When KCaBr3 (Cmcm) (-1.5% biaxial strain in the (001) plane) is calculated with r²SCAN (remark: without LO-TO splitting), the ω_max(Γ) is 220 cm-1.
When AlB2P3 (P3m1) (on the lattice of AlB2As3) is calculated with r²SCAN (remark: without LO-TO splitting), the ω_max(Γ) is 676 cm-1.
We ran PBEsol on tetragonal HfZnN2 (I-42d) (remark: without LO-TO splitting) and found that its ω_max(Γ) is 743 cm-1.
We ran HSE06 on CsAgCdO2 (C2/m) (remark: without LO-TO splitting) and found that its ω_max(Γ) is 522 cm-1.
When monoclinic B2BrI5 (Pm) is calculated with r2SCAN+D3(BJ) (remark: without LO-TO splitting), the ω_max(Γ) is 750 cm-1.
When tetragonal Rb2TeO4 (I4/mmm) is calculated with HSE06 (remark: without LO-TO splitting), the ω_max(Γ) is 745 cm-1.
We ran PBEsol on B19 TiPd (Pmma) (-1.2% biaxial strain in the (100) plane) (remark: without LO-TO splitting) and found that its ω_max(Γ) is 250 cm-1.
When ScInN2 (R-3m) (at 5 GPa) is calculated with PBEsol (remark: without LO-TO splitting), the ω_max(Γ) is 599 cm-1.